Simulation summary

| Crystal | Space group | Case | Method | D(E) averaged from about 0.4 eV below to about 0.4 eV above EF [states/eV per atom] | Spin polarization near the Fermi level [%] | Total spin magnetic moment of the cell [Bohr magnetons] | Maximum site-projected spin moment [Bohr magnetons] |
|---|---|---|---|---|---|---|---|
| MnCo₂Al₄ | R-3m, #166 | hafnium dopant on a manganese site, substituted fraction x = 1/6 | r2SCAN meta-GGA | 0.414 | -4.33 | 3.263 | 3.361 |
| CaLa₂CoO₆ | R-3, #148 | neutral fluorine at an interstitial site, 30-atom supercell | r2SCAN+rVV10 | 0.152 | -34.11 | 5.494 | 2.828 |